With DFT-r2SCAN, we obtain for ZnRh$_9$W$_2$ (P4/mmm) a D(E$_F$) of 0.67 per eV per atom.

Calculations on Mn$_3$LaSi$_2$ (C2/m) with DFT-r2SCAN yield a D(E$_F$) of 0.67 per eV per atom.

With DFT-r2SCAN, we obtain for GaPt$_2$Sr$_2$ (C2/c) a D(E$_F$) of 0.24 per eV per atom.

With r2SCAN+rVV10, we obtain for SrLa4As5 (Immm) a D(E$_F$) of 0.62 per eV per atom.

Calculations on mooihoekite (Fe$_9$Cu$_9$S$_{16}$) with DFT-r2SCAN yield a D(E$_F$) of 0.27 per eV per atom.

With DFT-r2SCAN, we obtain for Al$_5$Ag (P4/mmm) a D(E$_F$) of 0.35 per eV per atom.

Calculations on BiCa$_5$ (Cmmm) with DFT-r2SCAN yield a D(E$_F$) of 0.64 per eV per atom.

With DFT-r2SCAN, we obtain for PtNi$_3$U$_2$Si$_4$ (P$\bar{4}$m2) a D(E$_F$) of 0.65 per eV per atom.

With DFT-r2SCAN, we obtain for Ir$_{12}$Ca$_2$Si$_7$ (P$\bar{6}$) a D(E$_F$) of 0.28 per eV per atom.

Calculations on Au$_4$Ba$_5$ (P2$_1$/c) with DFT-r2SCAN yield a D(E$_F$) of 0.68 per eV per atom.

Calculations on Zr$_2$HfScP$_4$ (P2/m) with DFT-r2SCAN yield a D(E$_F$) of 0.40 per eV per atom.

Calculations on AuSe$_2$H (C2/m) with r2SCAN+rVV10 yield a D(E$_F$) of 0.043 per eV per atom.